We ran vdW-DF2 on Ag₈Al (I4/mmm) (remark: doubtful) and found that its DOS within ~0.2 eV of EF is 0.334 states/eV per atom.
When Mn₂PdIn (F4̄3m) is calculated with LDA (VWN), the DOS within ~0.2 eV of EF is 0.719 states/eV per atom, the ⟨vF⟩ is 3.103 10⁵ m/s, the electron spin polarization in an energy window around EF is -2.02 % and the highest spin moment of any atom is 3.478 μB.
We ran PBEsol on Fe₅RhPt₂ (I4/mmm) and found that its DOS within ~0.2 eV of EF is 1.156 states/eV per atom, its electron spin polarization in an energy window around EF is -18.49 %, its highest spin moment of any atom is 2.712 μB, its magnetocrystalline anisotropy energy E_MCA (positive favors an easy axis) is 1.075 meV/atom, its magneto-crystalline anisotropy energy (MAE) per volume (positive values favour an easy axis) is 13.58 MJ/m³ and its M_orb for the most magnetic atomic species is 0.078 μB.
We ran v2-sregTM on YLuP (P4/nmm) and found that its DOS within ~0.2 eV of EF is 0.648 states/eV per atom.
When PtPd₅As (P4/mmm) is calculated with r2SCAN+rVV10, the DOS within ~0.2 eV of EF is 0.612 states/eV per atom.
We ran TM on YTi₂N₃ (I4/mmm) ((001)-plane biaxial strain: +2%) (remark: doubtful: the average over energy may be far from the value at the Fermi level itself, and can even change the other way) and found that its DOS within ~0.2 eV of EF is 0.409 states/eV per atom.
We ran r2SCAN on VSe (P6₃/mmc) ((101̄0)-plane biaxial strain: -1.2%) (remark: not the ground state) and found that its DOS within ~0.2 eV of EF is 0.128 states/eV per atom, its electron spin polarization in an energy window around EF is 24.57 %, its highest spin moment of any atom is 2.696 μB and its average in-plane stress (tensile positive) is -1.735 GPa.
We ran revTPSS on Au₂In (P6₃/mmc) and found that its DOS within ~0.2 eV of EF is 0.249 states/eV per atom.
When Ti₂Co₄NiIr (P4/mmm) (using the Ti₂Co₄IrPt cell parameters) is calculated with LDA, the DOS within ~0.2 eV of EF is 1.354 states/eV per atom, the electron spin polarization in an energy window around EF is -21.16 % and the highest spin moment of any atom is 0.315 μB.
When Hf₆RhGa₂ (P6̄2m) is calculated with mTASK, the DOS within ~0.2 eV of EF is 0.809 states/eV per atom.
We ran SCAN on Sr2Pd2Al (Fdd2) and found that its DOS within ~0.2 eV of EF is 0.503 states/eV per atom.
We ran revTPSS on SrInAs (P6̄m2) and found that its DOS within ~0.2 eV of EF is 0.401 states/eV per atom and its ⟨vF⟩ is 5.921 10⁵ m/s.
In the lab, unstrained UAsTe (I4/mmm) shows an ordered moment of 1.29 μB (for U, neutron diffraction). We ran MS0 on UAsTe (P4/nmm) ((001)-plane biaxial strain: +4.5%) and found that its DOS within ~0.2 eV of EF is 1.021 states/eV per atom, its electron spin polarization in an energy window around EF is 81.21 %, its highest spin moment of any atom is 2.347 μB, its strain energy is 33.63 meV/atom and its average in-plane stress (tensile positive) is 4.842 GPa.
We ran LDA on Co₂Ga₂Ge (P3̄m1) and found that its DOS within ~0.2 eV of EF is 0.660 states/eV per atom.
We ran HSE06 on ScHfCoNi (F4̄3m) (shear strain of +2.25% between the [001] and [110] directions) and found that its DOS within ~0.2 eV of EF is 0.515 states/eV per atom, its ⟨vF⟩ is 5.360 10⁵ m/s, its strain energy is 1.601 meV/atom and its σ_shear is 1.434 GPa.
When a sheet of Ge₂S₃Te (biaxial strain ε∥ = -1.6%) is calculated with HSE06, the DOS within ~0.2 eV of EF is 0.183 states/eV per atom.
We ran r2SCAN+rVV10 on Mn₃AlB₄ (Pmmm) and found that its DOS within ~0.2 eV of EF is 0.539 states/eV per atom, its electron spin polarization in an energy window around EF is -51.23 % and its highest spin moment of any atom is 2.457 μB.
We ran LDA on La₂Pd₂Ag (Cmmm) and found that its DOS within ~0.2 eV of EF is 0.699 states/eV per atom.
We ran WC on Lu₃PdNi₂ (P4/mmm) (+2% biaxial strain in (100), no Poisson relaxation) and found that its DOS within ~0.2 eV of EF is 0.643 states/eV per atom.
When LaFeIrSi2 (I-4m2) is calculated with vdW-DF-cx, the DOS within ~0.2 eV of EF is 0.540 states/eV per atom.
We ran PBEsol on HfZr₂CrC₄ (C2/m) and found that its DOS within ~0.2 eV of EF is 0.376 states/eV per atom, its electron spin polarization in an energy window around EF is 44.52 % and its highest spin moment of any atom is 1.491 μB.
We ran LDA on MgZrAg (P4/nmm) and found that its DOS within ~0.2 eV of EF is 0.406 states/eV per atom.
We ran r2SCAN+SOC on AgInGa5 (P4/mmm) (-2.4% biaxial strain in the (110) plane) and found that its DOS within ~0.2 eV of EF is 0.384 states/eV per atom, its strain energy is 2.015 meV/atom and its average in-plane stress (tensile positive) is -0.804 GPa.
When CrFeH (Pmma) (+1.5% biaxial strain in the (100) plane, other dimensions held) is calculated with optB88-vdW, the DOS within ~0.2 eV of EF is 0.844 states/eV per atom, the strain energy is 7.135 meV/atom and the average in-plane stress (tensile positive) is 8.937 GPa.